Relaxed structures from a DFT study of a Si vacancy near the interface of Al2O3 on 4H-SiC(0001)

They can include metastable forms and reference structures, such as a clean host or a free molecule. Learned potentials proposed many of the starting structures, and made any amorphous part.

A periodic cell (Al100C150H8O162Si149), relaxed in HSE06:
569
Lattice="10.6706 11.0892 0 -11.5242 11.0892 0 0.2194 0.2714 24.2736" pbc="T T T"
C -3.354 11.877 0.128
C 7.744 11.876 0.129
C -0.777 3.071 0.228
C -3.79 3.736 0.217
C -4.618 6.647 0.229
C 0.432 8.197 0.206
C -2.423 8.903 0.248
C -5.518 9.619 0.19
C 5.58 9.617 0.184
C -1.206 14.163 0.228
C -4.218 14.826 0.222
C -7.248 15.516 0.189
C 3.85 15.518 0.182
C -5.045 17.734 0.234
C 0.004 19.289 0.216
C 0.051 0.081 0.296
C -7.674 7.511 0.287
C 3.423 7.506 0.277
C -8.515 10.471 0.283
C 2.582 10.47 0.27
C -0.376 11.17 0.284
C -6.356 12.597 0.331
C 4.743 12.597 0.321
C -2.851 19.992 0.257
C 2.21 2.326 0.384
C 1.285 5.225 0.371
C -1.642 5.965 0.428
C 1.782 13.417 0.371
C 0.857 16.316 0.372
C -2.071 17.058 0.437
Si -2.496 2.511 0.798
Si -6.364 6.183 0.774
Si 4.734 6.18 0.777
Si -4.208 8.392 0.796
Si 6.889 8.391 0.797
Si -5.044 11.345 0.816
Si 6.052 11.344 0.81
Si -2.925 13.6 0.801
Si 5.176 14.349 0.85
Si 0.454 1.829 0.892
Si -3.371 5.439 0.908
Si 1.698 7.004 0.869
Si -7.181 9.204 0.917
Si 3.916 9.199 0.904
Si -10.228 9.89 0.894
Si 0.871 9.89 0.879
Si -2.101 10.671 0.856
Si 8.995 10.671 0.862
Si 0.027 12.92 0.883
Si -5.921 14.348 0.86
Si -3.799 16.526 0.916
Si 1.271 18.096 0.875
Si 2.631 4.044 1.012
Si -1.189 7.687 0.985
Si -8.038 12.15 1.001
Si 3.059 12.152 0.985
Si 2.203 15.135 1.004
Si -1.616 18.78 0.996
Si -0.396 4.729 1.06
Si -0.824 15.82 1.062
C -2.499 2.512 2.729
C -6.363 6.218 2.71
C 4.735 6.212 2.714
C -4.192 8.43 2.715
C 6.905 8.427 2.717
C -5.054 11.377 2.735
C 6.041 11.375 2.728
C -2.926 13.6 2.732
C 0.491 1.792 2.787
C -3.367 5.462 2.792
C 1.75 6.955 2.774
C -1.218 7.692 2.837
C -7.207 9.201 2.791
C 3.892 9.193 2.777
C -10.184 9.916 2.785
C 0.919 9.915 2.767
C -2.073 10.657 2.752
C 9.021 10.658 2.76
C -8.049 12.135 2.845
C 3.046 12.138 2.828
C 0.065 12.884 2.776
C -5.921 14.345 2.766
C 5.175 14.35 2.753
C 2.19 15.106 2.849
C -3.794 16.546 2.802
C 1.321 18.049 2.781
C -1.645 18.786 2.849
C 2.617 4.013 2.858
C -0.381 4.729 2.889
C -0.81 15.821 2.892
Si -1.23 1.293 3.399
Si -2.104 4.225 3.436
Si -5.081 4.988 3.39
Si 3.047 5.748 3.421
Si -2.939 7.196 3.408
Si -5.912 7.941 3.363
Si 5.186 7.935 3.362
Si -8.91 8.684 3.42
Si 2.19 8.678 3.406
Si -0.791 9.426 3.403
Si -3.779 10.153 3.38
Si 7.315 10.15 3.38
Si -6.744 10.903 3.436
Si 4.344 10.899 3.413
Si -9.766 11.637 3.431
Si 1.33 11.637 3.413
Si -1.653 12.383 3.393
Si -4.628 13.104 3.383
Si 6.464 13.107 3.367
Si -7.61 13.866 3.45
Si 3.485 13.869 3.435
Si -2.529 15.308 3.446
Si -5.508 16.07 3.403
Si 2.619 16.841 3.418
Si -3.366 18.281 3.414
Si -1.226 20.521 3.424
Si 0.91 3.5 3.467
Si 0.061 6.467 3.459
Si 0.484 14.591 3.462
Si -0.368 17.558 3.467
C -1.226 1.293 5.298
C 0.914 3.499 5.341
C -2.091 4.239 5.321
C -5.076 4.991 5.287
C 3.048 5.729 5.313
C 0.062 6.459 5.332
C -2.939 7.207 5.301
C -5.919 7.944 5.272
C 5.181 7.932 5.273
C -8.904 8.683 5.312
C 2.2 8.671 5.295
C -0.778 9.418 5.277
C -3.775 10.153 5.277
C 7.311 10.15 5.28
C -6.746 10.903 5.331
C 4.33 10.895 5.299
C -9.756 11.635 5.32
C 1.339 11.635 5.3
C -1.644 12.38 5.288
C -4.629 13.106 5.297
C 6.457 13.11 5.275
C -7.617 13.854 5.332
C 3.478 13.859 5.316
C 0.49 14.593 5.333
C -2.514 15.313 5.336
C -5.502 16.064 5.304
C 2.62 16.826 5.309
C -0.368 17.553 5.34
C -3.365 18.285 5.304
C -1.225 20.519 5.31
Si 0.484 1.774 5.942
Si 2.624 4 5.945
Si -0.376 4.734 5.945
Si -3.37 5.485 5.924
Si -6.344 6.227 5.923
Si 4.755 6.213 5.932
Si 1.769 6.953 5.942
Si -1.224 7.702 5.915
Si -4.221 8.443 5.921
Si 6.881 8.428 5.92
Si -7.191 9.175 5.936
Si 3.905 9.165 5.92
Si 0.923 9.903 5.913
Si -2.059 10.645 5.887
Si 9.011 10.656 5.92
Si 6.035 11.384 5.912
Si -8.041 12.127 5.947
Si 3.047 12.128 5.921
Si 0.061 12.867 5.93
Si 8.154 13.605 5.928
Si -5.906 14.335 5.945
Si 5.189 14.354 5.917
Si 2.198 15.096 5.936
Si -0.801 15.821 5.95
Si -3.792 16.559 5.933
Si 1.339 18.048 5.946
Si -1.658 18.79 5.931
Si 0.484 20.999 5.937
Si -5.027 11.387 5.957
Si -2.932 13.583 5.959
C -2.023 10.621 7.734
C 0.487 1.772 7.824
C 2.622 3.994 7.829
C -0.377 4.734 7.826
C -3.365 5.498 7.806
C 4.755 6.205 7.823
C 1.768 6.941 7.825
C -1.222 7.699 7.791
C 6.875 8.427 7.808
C -4.234 8.453 7.811
C -7.199 9.182 7.831
C 3.902 9.164 7.816
C 0.942 9.891 7.792
C 9.005 10.658 7.804
C 6.024 11.382 7.798
C -8.035 12.124 7.833
C 3.049 12.13 7.803
C 0.072 12.868 7.809
C 8.147 13.61 7.816
C -5.904 14.324 7.841
C 5.191 14.361 7.804
C 2.199 15.095 7.819
C -0.797 15.824 7.83
C -3.783 16.56 7.811
C 4.326 17.32 7.81
C 1.336 18.041 7.827
C -1.66 18.791 7.808
C 0.48 20.991 7.819
C -5.001 11.384 7.865
C -2.926 13.576 7.863
Si -0.811 3.003 8.434
Si -1.656 5.99 8.436
Si 0.484 8.175 8.435
Si -2.511 8.928 8.404
Si 8.577 8.93 8.439
Si 2.627 10.407 8.445
Si -0.329 11.122 8.393
Si 7.714 11.882 8.438
Si 4.757 12.631 8.419
Si 1.778 13.366 8.44
Si -1.223 14.091 8.449
Si 3.908 15.593 8.434
Si -2.083 17.069 8.448
Si 3.04 18.543 8.45
Si -0.804 22.219 8.433
Si 1.334 5.219 8.46
Si -4.64 6.734 8.454
Si 3.473 7.438 8.453
Si -5.499 9.697 8.497
Si 5.603 9.658 8.456
Si -8.492 10.409 8.461
Si -6.304 12.58 8.48
Si -9.321 13.357 8.453
Si -4.202 14.848 8.47
Si 6.889 14.878 8.452
Si -7.188 15.56 8.451
Si 0.909 16.314 8.457
Si -5.059 17.788 8.459
Si 0.045 19.264 8.45
Si -3.248 11.806 8.55
C -0.834 3.001 10.312
C -1.652 6.034 10.306
C -4.651 6.787 10.338
C 0.48 8.17 10.328
C 8.563 8.943 10.316
C -2.548 8.993 10.281
C -0.349 11.131 10.269
C 7.683 11.887 10.334
C 4.752 12.652 10.29
C 1.78 13.378 10.346
C -1.24 14.089 10.327
C -7.19 15.521 10.342
C 3.91 15.595 10.328
C -2.074 17.09 10.32
C -5.066 17.798 10.344
C 3.016 18.534 10.34
C 0.042 19.249 10.343
C -0.815 22.211 10.313
C 1.322 5.205 10.367
C 3.458 7.427 10.351
C 5.582 9.66 10.363
C -5.576 9.821 10.42
C -8.528 10.421 10.366
C 2.612 10.424 10.354
C -6.302 12.479 10.379
C -9.337 13.368 10.359
C -4.231 14.922 10.365
C 6.894 14.921 10.367
C 0.904 16.297 10.36
Si -2.183 10.807 10.623
Si 0.46 1.767 10.895
Si -0.426 4.745 10.935
Si 4.766 6.187 10.941
Si -1.259 7.773 10.92
Si 3.877 9.158 10.948
Si 0.899 9.883 10.937
Si 8.985 10.665 10.903
Si 3.065 12.162 10.949
Si 0.055 12.852 10.891
Si 8.122 13.613 10.893
Si -2.99 13.66 10.911
Si -5.885 14.28 10.938
Si 5.2 14.371 10.906
Si 2.206 15.1 10.934
Si 4.334 17.333 10.937
Si 0.448 20.969 10.949
Si 2.618 3.995 10.95
Si -3.331 5.6 11.019
Si 1.747 6.92 10.96
Si 6.866 8.426 10.996
Si -4.248 8.541 11.01
Si -7.27 9.162 10.956
C -5.578 11.257 11.036
Si 5.971 11.391 10.973
Si -8.067 12.14 10.976
Si -0.831 15.823 10.951
Si -3.748 16.643 11.041
Si 1.316 18.008 10.96
Si -1.679 18.813 10.958
O -2.386 11.213 12.164
H 0.48 1.721 12.37
H 4.731 6.165 12.432
O -5.553 11.265 12.395
H 0.106 12.782 12.362
H 4.301 17.302 12.427
O -0.556 4.68 12.517
O 9.069 10.747 12.536
O -0.937 15.77 12.534
O 2.768 4.016 12.633
O -3.14 5.77 12.646
O 1.845 6.872 12.624
O -1.366 7.93 12.578
O 6.904 8.291 12.594
O -4.198 8.353 12.601
O -7.457 9.192 12.61
O 3.752 9.246 12.607
O 0.91 9.642 12.584
O 5.742 11.437 12.603
O 3.212 12.259 12.628
O 8.013 13.543 12.558
O -3.16 13.747 12.574
O -5.928 14.271 12.608
O 5.201 14.295 12.58
O 2.366 15.115 12.615
O 1.389 17.949 12.623
O -1.79 18.995 12.611
O 0.414 20.767 12.593
O -7.953 12.247 12.656
O -3.523 16.803 12.673
Al -6.947 10.772 13.443
Al -3.036 7.432 13.535
Al 4.235 10.842 13.464
Al 3.623 14.027 13.528
Al 2.083 8.488 13.641
Al -2.042 12.157 13.619
Al -7.529 13.985 13.562
Al -2.199 15.207 13.631
Al -3.409 18.539 13.553
Al -1.727 4.089 13.675
Al -0.862 9.267 13.734
Al 9.136 12.137 13.743
Al 6.485 13.463 13.741
Al 1.565 19.564 13.653
Al -1.355 20.535 13.677
Al -4.635 13.58 13.801
Al 2.553 5.418 13.931
Al 2.109 16.506 13.919
O -0.765 2.617 14.142
O -1.247 13.684 14.103
O -0.715 11.02 14.169
O 10.475 11.129 14.408
O -3.645 12.139 14.511
O -3.354 3.788 14.573
O -2.386 8.877 14.595
O -8.407 10.145 14.595
O 2.708 10.14 14.578
O 7.529 12.13 14.597
O -6.382 13.077 14.645
O 4.713 13.066 14.627
O -2.826 20.023 14.612
O 3.919 4.393 14.735
O 2.887 7.083 14.721
O -3.797 14.913 14.658
O 3.502 15.489 14.718
O 2.43 18.165 14.718
O 0.513 8.757 14.788
Al 1.005 10.999 14.788
O 1.481 12.704 14.839
O 0.038 19.86 14.773
Al -10.019 11.054 14.883
O -9.499 12.767 14.903
O 0.83 15.619 14.945
O 1.257 4.552 14.96
Al 0.222 13.88 15.023
O -1.747 16.31 15.049
Al 0.705 2.801 15.071
O -1.332 5.23 15.054
O -5.981 10.476 15.09
O 5.132 10.498 15.138
O -3.494 6.826 15.23
O -3.877 17.941 15.244
Al -3.148 5.148 15.716
Al -4.447 11.203 15.727
Al -3.522 16.278 15.741
Al 6.681 11.197 15.774
Al 0.137 5.489 15.984
Al -0.277 16.569 15.974
Al -7.289 9.623 16.055
Al 3.801 9.634 16.054
Al -2.964 8.384 16.209
Al -6.8 12.48 16.24
Al 4.316 12.469 16.229
Al -3.369 19.5 16.218
Al -7.098 15.485 16.425
Al 4.005 15.48 16.406
Al 2.834 7.172 16.478
Al 2.403 18.254 16.474
O -0.142 2.397 16.647
O 0.97 6.892 16.623
Al 0.37 8.616 16.624
O -10.521 10.681 16.626
O 0.522 10.674 16.566
O -0.612 13.49 16.618
O 0.54 17.979 16.621
Al -0.058 19.708 16.597
O -6.578 8.015 16.815
O 4.511 8.025 16.823
O -8.798 8.885 16.839
O 2.291 8.897 16.834
O -3.75 10.03 16.847
O -5.33 15.482 16.801
O 5.792 15.464 16.751
O 7.361 10.032 16.895
O -5.132 12.479 16.876
O 5.969 12.483 16.889
O -7.631 11.124 17.017
O 3.448 11.139 17.008
O -1.408 8.454 17.141
O -7.494 13.864 17.141
O 3.606 13.86 17.117
O -1.822 19.561 17.16
O -2.223 5.075 17.315
O 3.238 5.545 17.266
O -2.622 16.195 17.332
O 2.821 16.625 17.258
Al -0.223 12.041 17.533
Al 0.233 0.95 17.575
O 0.335 4.713 17.642
O -0.074 15.786 17.629
O -3.816 7.459 17.705
Al -4.695 14.047 17.698
Al 6.417 14.045 17.695
O -4.242 18.559 17.713
Al -1.067 3.575 17.759
Al 1.895 10.457 17.82
Al -1.496 14.673 17.753
Al -9.181 10.438 17.857
O -3.011 13.746 18.096
O 8.098 13.722 18.093
Al -5.479 7.792 18.196
Al 5.617 7.791 18.199
O 1.39 12.182 18.343
Al 1.871 5.176 18.416
Al -2.467 6.489 18.356
O -9.681 12.182 18.39
Al 1.452 16.255 18.411
Al -2.889 17.602 18.373
O -1.47 11.239 18.517
O 9.655 11.231 18.55
O 0.563 9.073 18.603
Al -3.973 10.329 18.649
Al -8.255 13.204 18.587
Al 2.832 13.19 18.557
O 0.155 20.163 18.629
Al 7.114 10.319 18.684
O -5.552 9.494 18.873
O 5.535 9.491 18.885
Al -1.215 9.077 18.973
Al -1.626 20.183 18.987
O -0.471 2.622 19.242
O 2.364 3.559 19.205
O -0.902 13.714 19.233
O 1.94 14.634 19.196
O -8.388 9.981 19.34
O 2.68 9.996 19.317
O -1.288 7.249 19.418
Al -2.388 12.562 19.394
Al 8.717 12.552 19.406
O -5.37 14.556 19.375
O 5.73 14.556 19.359
O -1.71 18.352 19.436
O -5.742 6.469 19.513
O 5.351 6.472 19.517
O -4.16 11.908 19.535
O 6.937 11.908 19.549
O -6.93 12.281 19.487
O 4.157 12.277 19.474
O -2.92 9.316 19.598
O 8.185 9.318 19.618
O 1.689 6.442 19.684
Al -6.785 10.472 19.675
Al 4.288 10.465 19.67
O 1.266 17.517 19.683
O -2.971 5.522 19.762
Al 1.773 8.435 19.83
O -3.401 16.626 19.77
Al 1.35 19.513 19.845
Al -4.628 5.124 19.946
Al -5.056 16.217 19.947
Al 1.004 2.843 20.126
Al 0.573 13.932 20.116
Al -5.617 13.149 20.465
Al 5.481 13.142 20.452
O -7.735 8.118 20.631
O 3.369 8.139 20.61
Al -1.675 6.298 20.923
O -0.901 9.708 20.942
Al -2.1 17.393 20.933
O 1.086 12.459 21.04
O -1.322 20.799 20.962
Al -6.672 6.889 21.063
Al 4.418 6.9 21.062
O -10.012 12.466 21.059
O 0.673 4.186 21.201
O -1.916 12.25 21.198
O 9.184 12.251 21.209
O 0.249 15.27 21.201
Al 1.501 5.816 21.431
Al -2.589 9.196 21.401
Al 8.514 9.196 21.417
O -6.591 10.319 21.439
O 4.5 10.325 21.434
Al 1.078 16.9 21.43
O 1.359 9.1 21.518
Al -0.379 11.356 21.493
Al 10.722 11.357 21.507
O 0.937 20.194 21.529
O 3.418 5.477 21.612
O -7.111 13.647 21.618
O 3.991 13.642 21.609
O 2.996 16.557 21.61
O -0.08 6.847 21.733
O -2.823 7.408 21.708
O -0.5 17.938 21.738
O -3.248 18.499 21.725
O -4.653 5.151 21.782
O -4.324 13.431 21.795
O 6.772 13.432 21.79
O -5.08 16.24 21.786
O -5.375 7.875 21.86
O 5.722 7.877 21.861
O -1.855 4.702 22.017
Al 3.018 9.331 22.05
O -3.838 10.362 21.97
O 7.26 10.364 21.973
O -2.281 15.792 22.021
Al -8.074 9.33 22.055
Al -8.545 12.534 22.147
Al 2.553 12.533 22.13
Al -3.271 12.034 22.385
Al 7.824 12.035 22.387
Al -3.443 3.96 22.523
Al -0.011 8.526 22.532
Al -5.352 9.594 22.498
Al 5.743 9.598 22.491
Al -3.871 15.051 22.527
Al -0.434 19.62 22.539
Al -4.213 6.788 22.574
Al -7.586 15.158 22.631
Al 3.515 15.152 22.625
Al -4.644 17.877 22.578
Al -0.263 4.222 22.746
Al -0.688 15.312 22.746
O 2.758 10.964 23.044
O 3.526 8.055 23.139
O -1.738 9.147 23.121
O -8.333 10.965 23.057
O -0.043 11.437 23.143
O -2.163 20.24 23.133
O 2.61 2.816 23.203
O 1.224 5.266 23.232
O -7.563 8.065 23.153
O -11.133 11.437 23.157
O 2.184 13.904 23.19
O 0.798 16.355 23.232
H -6.165 12.865 23.511
H 4.938 12.864 23.501
H -1.373 6.28 23.614
H -1.804 17.377 23.623
